Computed values

Q: What does HSE06 give for BiCuS2 (space group Pnma)?
A: The computed band gap is 1.33 eV.
In the lab, it shows a band gap of 1.65 eV (approximate value).

Q: What does r2SCAN give for Rb2K2V2O7 (space group C2/m)?
A: The computed band gap is 3.89 eV.

Q: What does r2SCAN give for Sn2Th3N (space group #127)?
A: The computed band gap is 0.00 eV.

Task: estimate the HSEsol result for Cs2Si2S5 (space group #121).
Answer: computed band gap 3.79 eV